Relaxed structures from a DFT study of the ligand transfer F* + TiCl4 → Cl* + TiFCl3, which hands Cl to a top La atom (originally bonded to 9 F; already with 2 Cl in place of as many F) on LaF3(0001)

They can include metastable forms and reference structures, such as a clean host or a free molecule. Learned potentials proposed many of the starting structures, and made any amorphous part.

A slab (Cl6F79La27Ti), relaxed in r2SCAN+rVV10 with the first 24 atoms held:
113
Lattice="12.3864 0 0 6.1932 10.727 0 0 0 27.5" pbc="T T F"
F 9.851 0.834 6.003
F 6.738 0.966 6.004
F 1.99 1.778 6.003
F 3.66 4.408 6.004
F 12.938 4.535 6
F 8.18 5.353 6.004
F 9.845 7.982 6
F 6.738 8.114 6.003
F 14.376 8.937 6
F 10.323 3.577 6.57
F 16.513 7.152 6.57
F 10.322 10.725 6.57
F 0 0 7.025
F 6.193 3.575 7.03
F 12.386 7.151 7.018
La 8.314 2.275 7.205
La 4.007 2.389 7.205
La 12.455 2.486 7.204
La 14.505 5.848 7.205
La 10.198 5.968 7.205
La 6.259 6.062 7.205
La 8.312 9.424 7.204
La 16.392 9.543 7.204
La 12.455 9.638 7.205
F 14.445 3.57 8.011
F 8.252 7.161 8.015
F 14.46 10.724 8.01
F 2.282 0.9 8.4
F 5.843 1.17 8.423
F 10.466 1.524 8.413
F 8.454 4.475 8.398
F 12.024 4.721 8.412
F 4.279 5.077 8.411
F 14.662 8.056 8.405
F 5.833 8.31 8.402
F 10.466 8.677 8.435
F 8.131 2.129 9.612
F 12.653 2.332 9.613
F 3.961 2.618 9.622
F 14.312 5.695 9.589
F 6.471 5.973 9.6
F 10.159 6.205 9.585
F 8.075 9.35 9.63
F 12.696 9.566 9.605
F 16.417 9.79 9.626
F 16.501 7.13 10.339
F 10.307 3.596 10.389
F 10.353 10.718 10.377
La 2.12 1.18 10.827
La 10.289 1.243 10.846
F 6.176 3.575 10.807
La 12.381 4.733 10.831
La 4.076 4.782 10.838
La 8.282 4.799 10.809
F 12.396 7.162 10.79
La 6.158 8.292 10.821
La 14.49 8.363 10.815
La 6.21 1.145 10.863
La 10.292 8.358 10.878
F 18.572 10.719 11.038
F 8.24 7.189 11.245
F 14.432 3.552 11.282
F 14.479 10.716 11.306
F 10.464 5.803 12.022
F 14.591 6.19 12.027
F 4.248 2.073 12.105
F 12.063 2.498 12.065
F 8.363 2.609 12.076
F 5.886 5.992 12.07
F 16.575 9.15 12.086
F 12.113 9.542 12.073
F 8.568 9.779 12.114
F 8.183 5.274 13.139
F 1.835 1.404 13.25
F 3.765 4.485 13.249
F 6.525 8.423 13.248
F 10.24 0.88 13.264
F 6.585 1.022 13.302
F 12.613 4.865 13.259
F 14.252 8.497 13.27
F 10.264 8.126 13.389
F 10.213 3.584 13.667
F 4.183 7.018 13.787
F 4.21 0.03 13.972
F 6.174 3.601 14.106
La 10.267 5.84 14.448
La 14.497 5.99 14.431
La 8.289 2.346 14.502
La 3.978 2.407 14.492
La 12.204 2.449 14.46
La 6.307 6.033 14.477
La 16.534 9.329 14.475
La 12.418 9.568 14.491
La 8.314 9.66 14.519
F 12.344 0.002 14.809
F 12.361 7.141 14.774
F 14.281 3.599 14.956
F 8.327 7.256 15.013
F 14.543 10.619 14.983
F 8.368 4.535 15.519
F 2.461 0.991 15.677
F 10.287 1.841 15.703
F 11.737 4.45 15.664
F 14.973 7.946 15.664
F 5.741 8.062 15.666
F 10.379 8.934 15.9
Cl 4.28 4.924 16.246
Cl 5.991 1.351 16.273
Cl 10.163 6.321 17.63
Cl 12.593 8.914 17.579
Cl 8.241 9.326 17.65
Ti 10.362 8.503 17.838
Cl 10.426 8.801 20.003

A slab (Cl6F79La27Ti), relaxed in r2SCAN+rVV10 with the first 24 atoms held:
113
Lattice="12.3864 0 0 6.1932 10.727 0 0 0 27.5" pbc="T T F"
F 9.851 0.834 6.003
F 6.738 0.966 6.004
F 1.99 1.778 6.003
F 3.66 4.408 6.004
F 12.938 4.535 6
F 8.18 5.353 6.004
F 9.845 7.982 6
F 6.738 8.114 6.003
F 14.376 8.937 6
F 10.323 3.577 6.57
F 16.513 7.152 6.57
F 10.322 10.725 6.57
F 0 0 7.025
F 6.193 3.575 7.03
F 12.386 7.151 7.018
La 8.314 2.275 7.205
La 4.007 2.389 7.205
La 12.455 2.486 7.204
La 14.505 5.848 7.205
La 10.198 5.968 7.205
La 6.259 6.062 7.205
La 8.312 9.424 7.204
La 16.392 9.543 7.204
La 12.455 9.638 7.205
F 14.446 3.578 8.012
F 8.259 7.157 8.014
F 14.453 10.721 8.012
F 2.26 0.9 8.391
F 5.844 1.165 8.427
F 10.474 1.503 8.399
F 8.463 4.476 8.403
F 12.024 4.72 8.411
F 4.274 5.078 8.414
F 14.662 8.057 8.4
F 5.848 8.327 8.393
F 10.464 8.679 8.431
F 8.162 2.114 9.606
F 12.639 2.368 9.614
F 3.932 2.6 9.613
F 14.29 5.741 9.603
F 6.476 6.004 9.589
F 10.206 6.201 9.602
F 8.118 9.336 9.642
F 12.665 9.525 9.619
F 16.392 9.76 9.626
F 4.136 7.123 10.349
F 4.15 0.015 10.399
F 10.294 3.579 10.412
F 6.178 3.576 10.634
La 2.103 1.202 10.815
La 10.282 1.219 10.825
La 12.36 4.731 10.838
La 4.082 4.767 10.829
La 8.27 4.796 10.81
La 6.181 8.287 10.809
La 14.504 8.347 10.812
La 6.216 1.16 10.859
F 12.395 7.166 10.904
La 10.289 8.379 10.88
F 6.185 10.713 10.889
F 14.427 3.594 11.228
F 8.272 7.169 11.198
F 14.446 10.693 11.245
F 4.351 2.164 12.106
F 12.046 2.418 12.088
F 8.252 2.651 12.079
F 10.472 5.737 12.062
F 5.903 5.882 12.055
F 14.651 6.226 12.061
F 16.643 9.154 12.112
F 12.042 9.574 12.113
F 8.528 9.858 12.162
F 1.993 1.742 13.146
F 9.888 0.827 13.155
F 8.21 5.255 13.17
F 6.737 8.144 13.154
F 6.549 1.004 13.335
F 3.796 4.533 13.283
F 12.672 4.813 13.287
F 14.259 8.563 13.287
F 10.188 8.103 13.401
F 10.253 3.478 13.738
F 4.262 7.115 13.873
F 18.555 10.715 14.043
F 4.088 0.046 14.126
F 6.189 3.594 14.12
La 6.328 6.027 14.444
La 14.551 6.055 14.447
La 8.299 2.289 14.49
La 3.966 2.443 14.486
La 12.372 2.424 14.487
La 10.293 5.768 14.477
La 16.476 9.491 14.498
La 12.34 9.568 14.502
La 8.208 9.524 14.566
F 12.372 7.126 14.751
F 14.358 3.705 15.079
F 8.344 7.139 15.138
F 14.424 10.617 15.1
F 1.976 1.044 15.531
F 8.452 4.416 15.547
F 5.991 8.462 15.541
F 10.478 1.38 15.553
F 11.725 4.371 15.714
F 15.011 7.985 15.698
F 10.389 8.811 15.92
Cl 5.898 1.366 16.308
Cl 4.363 5.011 16.279
Cl 12.629 8.923 17.588
Cl 10.177 6.29 17.668
Cl 8.386 9.484 17.725
Ti 10.424 8.469 17.878
Cl 10.511 8.691 20.054

A slab (Cl6F79La27Ti), relaxed in r2SCAN+rVV10 with the first 24 atoms held:
113
Lattice="12.3864 0 0 6.1932 10.727 0 0 0 27.5" pbc="T T F"
F 9.851 0.834 6.003
F 6.738 0.966 6.004
F 1.99 1.778 6.003
F 3.66 4.408 6.004
F 12.938 4.535 6
F 8.18 5.353 6.004
F 9.845 7.982 6
F 6.738 8.114 6.003
F 14.376 8.937 6
F 10.323 3.577 6.57
F 16.513 7.152 6.57
F 10.322 10.725 6.57
F 0 0 7.025
F 6.193 3.575 7.03
F 12.386 7.151 7.018
La 8.314 2.275 7.205
La 4.007 2.389 7.205
La 12.455 2.486 7.204
La 14.505 5.848 7.205
La 10.198 5.968 7.205
La 6.259 6.062 7.205
La 8.312 9.424 7.204
La 16.392 9.543 7.204
La 12.455 9.638 7.205
F 8.255 -0.001 8.015
F 14.45 3.58 8.014
F 8.257 7.15 8.014
F 2.253 0.905 8.396
F 5.848 1.164 8.425
F 10.469 1.51 8.402
F 8.47 4.477 8.404
F 12.035 4.736 8.393
F 4.275 5.078 8.41
F 14.638 8.06 8.384
F 5.851 8.323 8.387
F 10.475 8.658 8.425
F 8.149 2.149 9.618
F 12.639 2.404 9.605
F 3.962 2.6 9.616
F 14.314 5.745 9.62
F 6.469 5.981 9.599
F 10.203 6.176 9.622
F 8.142 9.309 9.619
F 12.644 9.545 9.642
F 16.367 9.752 9.604
F 4.142 7.134 10.322
F 4.13 0.011 10.39
F 10.307 3.571 10.436
F 6.176 3.578 10.717
F 6.185 10.709 10.743
La 2.087 1.208 10.816
La 10.283 1.205 10.82
La 12.37 4.736 10.817
La 4.08 4.786 10.829
La 8.283 4.787 10.817
F 12.401 7.176 10.845
La 6.197 8.287 10.792
La 14.511 8.355 10.796
La 6.2 1.15 10.855
La 10.287 8.374 10.887
F 2.067 3.575 11.201
F 8.267 7.157 11.186
F 14.436 10.723 11.194
F 4.35 2.105 12.118
F 12.059 2.319 12.085
F 8.297 2.695 12.119
F 10.543 5.731 12.116
F 5.841 5.917 12.08
F 14.677 6.301 12.115
F 16.691 9.174 12.076
F 8.453 9.867 12.121
F 11.945 9.593 12.186
F 12.908 4.56 13.138
F 9.827 0.855 13.161
F 2.066 1.629 13.22
F 8.212 5.333 13.168
F 6.668 8.119 13.165
F 14.34 8.881 13.16
F 3.776 4.505 13.291
F 6.533 1.013 13.39
F 9.938 8.104 13.362
F 18.467 10.725 13.837
F 10.319 3.584 13.908
F 4.166 7.121 14.05
F 6.198 3.617 14.057
F 12.378 7.147 14.096
La 16.433 9.516 14.445
F 10.288 10.69 14.442
La 8.327 2.338 14.518
La 4.097 2.414 14.474
La 12.42 2.42 14.474
La 10.245 5.928 14.525
La 14.434 5.897 14.49
La 6.294 6.028 14.456
La 8.1 9.56 14.515
La 12.471 9.528 14.56
F 2.086 3.535 15.146
F 8.235 7.198 15.225
F 14.479 10.689 15.2
F 8.367 4.487 15.543
F 12.154 4.81 15.515
F 14.529 8.035 15.525
F 1.609 0.917 15.619
F 10.52 1.453 15.555
F 5.946 8.623 15.56
F 10.697 8.235 15.893
Cl 4.376 4.983 16.309
Cl 6.019 1.494 16.366
Cl 8.805 9.583 17.598
Cl 10.216 6.029 17.696
Cl 12.652 9.033 17.765
Ti 10.566 8.228 17.902
Cl 10.479 8.264 20.093

A slab (Cl3F78La27), relaxed in r2SCAN+rVV10 with the first 24 atoms held:
108
Lattice="12.3864 0 0 6.1932 10.727 0 0 0 27.5" pbc="T T F"
F 9.851 0.834 6.003
F 6.738 0.966 6.004
F 1.99 1.778 6.003
F 3.66 4.408 6.004
F 12.938 4.535 6
F 8.18 5.353 6.004
F 9.845 7.982 6
F 6.738 8.114 6.003
F 14.376 8.937 6
F 10.323 3.577 6.57
F 16.513 7.152 6.57
F 10.322 10.725 6.57
F 0 0 7.025
F 6.193 3.575 7.03
F 12.386 7.151 7.018
La 8.314 2.275 7.205
La 4.007 2.389 7.205
La 12.455 2.486 7.204
La 14.505 5.848 7.205
La 10.198 5.968 7.205
La 6.259 6.062 7.205
La 8.312 9.424 7.204
La 16.392 9.543 7.204
La 12.455 9.638 7.205
F 2.064 3.574 8.045
F 8.252 7.154 8.038
F 14.456 10.725 8.041
F 2.303 0.929 8.417
F 5.853 1.113 8.41
F 10.427 1.523 8.401
F 8.5 4.494 8.404
F 12.035 4.693 8.394
F 4.24 5.105 8.398
F 14.675 8.09 8.387
F 5.848 8.278 8.399
F 10.436 8.685 8.403
F 8.044 2.226 9.62
F 12.61 2.254 9.6
F 4.143 2.652 9.604
F 6.442 5.844 9.6
F 14.234 5.825 9.587
F 10.268 6.22 9.588
F 8.052 9.372 9.619
F 12.623 9.453 9.63
F 16.487 9.788 9.631
F 4.119 0.024 10.33
F 10.328 3.566 10.338
F 4.132 7.141 10.278
La 10.317 1.233 10.836
La 12.363 4.744 10.809
La 4.133 4.8 10.823
La 8.301 4.755 10.832
La 6.154 8.313 10.821
La 14.491 8.31 10.806
La 10.313 8.39 10.83
La 2.087 1.186 10.861
La 6.16 1.174 10.862
F 12.372 7.16 10.998
F 2.074 3.584 11.102
F 6.205 3.586 11.129
F 6.196 10.704 11.096
F 8.25 7.161 11.2
F 14.451 10.709 11.206
F 10.269 5.638 12.023
F 14.785 6.051 12.046
F 5.911 6.179 12.042
F 4.045 2.102 12.091
F 8.552 2.505 12.094
F 12.225 2.593 12.075
F 16.458 9.094 12.123
F 8.626 9.676 12.096
F 12.025 9.798 12.127
F 13.87 8.186 13.145
F 10.634 0.801 13.167
F 12.492 5.259 13.155
F 1.729 1.096 13.305
F 6.315 1.58 13.293
F 4.358 4.549 13.269
F 8.031 4.928 13.27
F 10.417 8.036 13.291
F 6.458 8.488 13.27
F 10.368 3.478 13.733
F 16.417 7.129 13.886
F 4.17 0.124 14
F 14.418 3.612 14.228
F 14.45 10.687 14.282
La 10.336 5.771 14.437
La 6.125 6.084 14.429
La 14.347 6.061 14.442
La 12.323 2.282 14.499
La 8.322 2.422 14.514
La 4.22 2.481 14.484
La 12.304 9.463 14.518
La 16.538 9.463 14.519
La 8.386 9.569 14.486
F 6.293 3.719 14.911
F 8.286 7.14 14.86
F 6.218 10.591 15.002
F 12.272 7.113 15.134
F 10.241 1.447 15.596
F 12.09 4.413 15.55
F 14.675 8.308 15.556
F 8.911 4.412 15.721
F 5.673 8.01 15.717
F 10.281 8.935 15.729
Cl 6.197 1.036 16.31
Cl 2.297 1.278 16.301
Cl 3.951 5.02 16.276

A slab (Cl6F79La27Ti), relaxed in r2SCAN+rVV10 with the first 24 atoms held:
113
Lattice="12.3864 0 0 6.1932 10.727 0 0 0 27.5" pbc="T T F"
F 9.851 0.834 6.003
F 6.738 0.966 6.004
F 1.99 1.778 6.003
F 3.66 4.408 6.004
F 12.938 4.535 6
F 8.18 5.353 6.004
F 9.845 7.982 6
F 6.738 8.114 6.003
F 14.376 8.937 6
F 10.323 3.577 6.57
F 16.513 7.152 6.57
F 10.322 10.725 6.57
F 0 0 7.025
F 6.193 3.575 7.03
F 12.386 7.151 7.018
La 8.314 2.275 7.205
La 4.007 2.389 7.205
La 12.455 2.486 7.204
La 14.505 5.848 7.205
La 10.198 5.968 7.205
La 6.259 6.062 7.205
La 8.312 9.424 7.204
La 16.392 9.543 7.204
La 12.455 9.638 7.205
F 14.445 3.576 8.003
F 8.26 7.156 8.014
F 14.453 10.722 8.014
F 2.26 0.902 8.408
F 5.844 1.169 8.428
F 10.479 1.504 8.402
F 8.466 4.471 8.401
F 12.03 4.721 8.421
F 4.274 5.083 8.415
F 14.657 8.052 8.413
F 5.84 8.321 8.393
F 10.468 8.681 8.405
F 8.159 2.115 9.615
F 12.661 2.375 9.629
F 3.922 2.619 9.611
F 14.301 5.705 9.608
F 6.474 5.992 9.584
F 10.205 6.204 9.587
F 8.115 9.328 9.618
F 12.66 9.528 9.622
F 16.391 9.763 9.63
F 4.147 0.031 10.383
F 10.318 3.571 10.399
F 4.125 7.126 10.364
F 6.188 3.572 10.679
La 2.107 1.21 10.844
La 10.287 1.218 10.827
La 4.08 4.769 10.84
La 8.285 4.793 10.804
La 6.18 8.283 10.806
La 14.5 8.345 10.84
La 10.29 8.384 10.819
La 6.212 1.159 10.86
La 12.38 4.728 10.861
F 12.387 7.159 10.886
F 6.193 10.716 10.902
F 8.276 7.166 11.167
F 14.431 3.575 11.32
F 14.45 10.701 11.271
F 10.457 5.685 12.037
F 5.899 5.906 12.045
F 4.314 2.199 12.083
F 12.077 2.417 12.107
F 8.334 2.669 12.096
F 14.613 6.196 12.061
F 16.647 9.162 12.122
F 12.033 9.573 12.101
F 8.525 9.826 12.105
F 6.745 8.138 13.143
F 9.98 0.86 13.173
F 8.207 5.286 13.163
F 6.547 1.051 13.304
F 1.987 1.595 13.283
F 3.853 4.575 13.296
F 10.14 8.04 13.275
F 14.242 8.533 13.285
F 12.602 4.841 13.354
F 10.306 3.506 13.847
F 4.102 0.125 13.947
F 4.239 7.127 13.878
F 6.226 3.597 14.114
F 6.211 10.697 14.134
La 10.26 5.834 14.442
La 6.303 6.04 14.442
La 8.317 2.284 14.504
La 12.355 2.37 14.494
La 4.043 2.482 14.477
La 14.537 6.075 14.494
La 8.331 9.453 14.49
La 16.493 9.481 14.517
La 12.278 9.589 14.49
F 12.34 7.15 14.756
F 14.349 3.679 14.97
F 14.431 10.615 15.041
F 8.341 7.127 15.147
F 8.466 4.423 15.536
F 5.982 8.373 15.541
F 10.46 1.389 15.586
F 14.997 8.043 15.717
F 10.373 8.949 15.692
F 11.773 4.456 15.863
Cl 2.066 0.973 16.283
Cl 5.96 1.312 16.295
Cl 4.393 4.964 16.28
F 13.691 5.695 16.899
Cl 10.369 6.258 17.577
Ti 12.246 5.043 17.769
Cl 12.116 2.893 18.231
Cl 12.827 5.775 19.747

A slab (Cl6F79La27Ti), relaxed in r2SCAN+rVV10 with the first 24 atoms held:
113
Lattice="12.3864 0 0 6.1932 10.727 0 0 0 27.5" pbc="T T F"
F 9.851 0.834 6.003
F 6.738 0.966 6.004
F 1.99 1.778 6.003
F 3.66 4.408 6.004
F 12.938 4.535 6
F 8.18 5.353 6.004
F 9.845 7.982 6
F 6.738 8.114 6.003
F 14.376 8.937 6
F 10.323 3.577 6.57
F 16.513 7.152 6.57
F 10.322 10.725 6.57
F 0 0 7.025
F 6.193 3.575 7.03
F 12.386 7.151 7.018
La 8.314 2.275 7.205
La 4.007 2.389 7.205
La 12.455 2.486 7.204
La 14.505 5.848 7.205
La 10.198 5.968 7.205
La 6.259 6.062 7.205
La 8.312 9.424 7.204
La 16.392 9.543 7.204
La 12.455 9.638 7.205
F 14.445 3.574 8.021
F 8.255 7.154 8.027
F 14.456 10.724 8.022
F 2.28 0.911 8.414
F 5.844 1.15 8.419
F 10.46 1.519 8.413
F 8.476 4.478 8.394
F 12.032 4.708 8.401
F 4.262 5.088 8.395
F 14.664 8.067 8.398
F 5.838 8.302 8.416
F 10.457 8.684 8.412
F 8.103 2.155 9.613
F 12.651 2.321 9.626
F 4.001 2.637 9.609
F 14.282 5.735 9.595
F 6.456 5.911 9.597
F 10.226 6.214 9.572
F 8.065 9.349 9.618
F 12.667 9.517 9.615
F 16.424 9.797 9.64
F 10.322 3.571 10.349
F 4.138 7.149 10.295
F 4.133 0.008 10.356
La 12.368 4.729 10.824
La 4.101 4.8 10.817
La 8.296 4.773 10.803
La 10.291 8.369 10.836
La 14.509 8.353 10.812
La 6.191 1.143 10.862
La 2.106 1.19 10.858
La 10.296 1.241 10.854
F 6.186 3.571 10.937
F 12.399 7.161 10.937
La 6.172 8.294 10.856
F 18.568 10.717 11.071
F 8.248 7.161 11.206
F 14.446 3.578 11.291
F 14.468 10.711 11.294
F 10.363 5.701 11.99
F 14.726 6.198 12.024
F 4.199 2.102 12.075
F 12.113 2.502 12.102
F 8.429 2.588 12.078
F 5.885 6.058 12.059
F 16.574 9.113 12.129
F 12.042 9.624 12.08
F 8.545 9.727 12.083
F 4.008 4.577 13.238
F 12.538 5.1 13.194
F 8.135 5.168 13.158
F 10.226 0.845 13.253
F 6.518 1.118 13.289
F 1.849 1.295 13.309
F 10.265 8.065 13.291
F 6.564 8.315 13.327
F 14.18 8.462 13.251
F 10.283 3.524 13.702
F 4.133 0.125 13.931
F 4.206 7.1 13.938
F 6.224 3.595 14.273
La 4.036 2.478 14.449
La 10.307 5.8 14.417
La 14.455 6.064 14.4
La 8.327 2.328 14.506
La 12.26 2.355 14.529
F 14.296 3.667 14.535
La 6.282 5.974 14.455
La 16.449 9.408 14.54
La 8.396 9.559 14.512
La 12.289 9.572 14.484
F 6.145 10.603 14.735
F 12.328 7.162 14.889
F 14.465 10.625 14.918
F 8.327 7.156 15.004
F 11.832 4.44 15.638
F 8.54 4.47 15.554
F 10.303 1.685 15.694
F 14.851 8.015 15.681
F 10.386 8.985 15.715
F 5.794 8.025 15.846
Cl 4.103 4.911 16.221
Cl 2.173 1.267 16.303
Cl 5.985 1.266 16.277
F 7.773 9.148 16.977
Cl 16.818 9.635 17.687
Ti 6.346 8.414 17.764
Cl 6.682 6.225 17.91
Cl 6.816 8.935 19.834
